{"compound": "free-standing (001)-cut slab of Pbca TiO2 (brookite) containing 3 layers of metal atoms", "system": "hkl relative to a 9.2 Å × 5.4 Å × 5.1 Å cell, unpassivated", "method": "r²SCAN on r²SCAN+rVV10 geometries", "remark": "not checked against measurements; these methods wrongly put other TiO2 phases below rutile", "ΔE_bulk of the parent crystal vs. rutile (P42/mnm) [meV per cation]": -28.7}